Calculated properties

- SrMg2Sb2 (I4/mmm): DFT-PBEsol median of the optical transition energies 2.766 eV